Simulation summary

crystal	case	method	remark	interaction energy (0.9 Å apart) [eV]	interaction energy (1 Å apart) [eV]	interaction energy (1.1 Å apart) [eV]	interaction energy (1.2 Å apart) [eV]	interaction energy (1.3 Å apart) [eV]	interaction energy (1.4 Å apart) [eV]
barium–lutetium neutral-atom pair in isolation	ΔE = E_pair − ΣE_atom, lowest electronic state identified	scalar-relativistic r2SCAN	not checked against measurements	466.4	299.1	195.5	130.4	87.99	59.66